DFT results

Formula & Symmetry & Case & expt. & Method & Remark & Lattice thermal conductivity along the c axis at 300 K [W/(m K)] \\
\hline
In4As3Sb & P3m1 & - & - & DFT-PBEsol & doubtful; metallic, and in good metals electrons carry most of the heat; the lattice part leaves out scattering by electrons, so may be too high & 8.327 \\
In2GaPBi2 & P3m1 & - & - & DFT-r2SCAN & doubtful; metallic, and in good metals electrons carry most of the heat; the lattice part leaves out scattering by electrons, so may be too high & 4.174 \\
Y$_2$O$_2$Te & I4/mmm & pressurized to 5 GPa & - & DFT-PBEsol & doubtful & 5.294 \\
Al4P3Sb & R3m & - & - & DFT-r2SCAN & doubtful & 14.33 \\
KS & P-6m2 & - & - & DFT-PBEsol & doubtful: two programs disagree under PBEsol & 0.819 \\
Ga2AlAs3 & I-4m2 & at 1 GPa & - & DFT-PBEsol & doubtful: two programs disagree under PBEsol & 26.07 \\
MgPb2S2Se & I4/mmm & at 2 GPa & - & DFT-PBEsol & doubtful & 1.972 \\
ordered Ge$_{0.625}$Sn$_{0.375}$ & P-4m2 & - & - & DFT-r2SCAN & doubtful: two programs disagree under PBEsol & 10.63 \\
ordered In$_{0.25}$Ga$_{0.75}$P & P3m1 & - & - & DFT-PBEsol & doubtful & 29.73 \\
ordered Hg$_{0.25}$Zn$_{0.75}$S$_{0.75}$Se$_{0.25}$ & P3m1 & - & - & DFT-r2SCAN & doubtful & 1.326 \\
LiYOS & P4/nmm & - & - & DFT-PBEsol & doubtful: two programs disagree under PBEsol & 3.829 \\
Mg2CdO3 & P-3m1 & -1.6% biaxial strain in the (10-10) plane & - & DFT-r2SCAN & doubtful & 9.512 \\
Zn$_3$Sc$_2$O$_6$ & R3m & - & - & DFT-r2SCAN & doubtful & 6.758 \\
CdGa$_4$As$_4$S & R3m & - & - & DFT-PBEsol & doubtful & 9.378 \\
LiBeP & P6$_3$/mmc & - & - & DFT-r2SCAN & doubtful & 1.964 \\
Cd7S5Se2 & R3m & - & - & DFT-PBEsol & doubtful & 6.275 \\
1T-HfSe2 & P-3m1 & - & - & r2SCAN+D3(BJ) & doubtful: two programs disagree under rev-vdW-DF2 & 2.147 \\
ordered In$_{0.6}$Al$_{0.4}$P$_{0.8}$Sb$_{0.2}$ & R3m & - & - & DFT-PBEsol & doubtful & 19.84 \\
ordered Mg$_{0.2}$Cd$_{0.2}$Zn$_{0.6}$Te & R3m & - & - & DFT-r2SCAN & doubtful & 3.825 \\
In$_7$PAs$_4$Sb$_2$ & R3m & - & - & DFT-r2SCAN & doubtful & 9.476 \\
AlB$_2$N$_3$ & P3m1 & pressurized to 2.5 GPa & - & DFT-PBEsol & doubtful: two programs disagree under PBEsol & 97.93 \\
CSi$_5$ & I-4m2 & - & - & DFT-r2SCAN & doubtful: two programs disagree under PBEsol; metallic, and in good metals electrons carry most of the heat; the lattice part leaves out scattering by electrons, so may be too high & 37.61 \\
Al$_7$P$_2$AsSb$_4$ & R3m & - & - & DFT-r2SCAN & doubtful & 22.21 \\
ordered Mg$_{0.5}$Hg$_{0.5}$Te & P-4m2 & - & - & DFT-PBEsol & doubtful: two programs disagree under PBEsol & 1.280 \\
β-cristobalite SiO$_2$ & I-42d & under +3.6% shear between [110] and [001] & unstrained SiO2 (α-quartz, P3121): thermal conductivity 12.1 W/(m K) (single crystal, along c) & DFT-PBEsol & doubtful: two programs disagree under PBEsol & 8.007 \\
Al2B2P3Sb & R3m & - & - & DFT-r2SCAN & doubtful & 16.08 \\
Zr$_2$GeTiO$_8$ & I-4 & - & - & DFT-r2SCAN & doubtful: two programs disagree under PBEsol & 4.391 \\
MgHgZn2Se4 & P3m1 & - & - & DFT-PBEsol & doubtful & 1.149 \\
Mg$_3$Cd$_2$HgS$_6$ & P3m1 & - & - & DFT-r2SCAN & doubtful & 1.332 \\
CdHg$_3$Zn$_2$S$_6$ & P3m1 & - & - & DFT-PBEsol & doubtful & 0.929 \\
ordered Ga$_{0.75}$Al$_{1.25}$AsBi & R3m & - & - & DFT-PBEsol & doubtful; metallic, and in good metals electrons carry most of the heat; the lattice part leaves out scattering by electrons, so may be too high & 3.701 \\
chalcopyrite CuGaSe$_2$ & - & - & - & DFT-PBEsol & doubtful: two programs disagree under PBEsol & 10.12 \\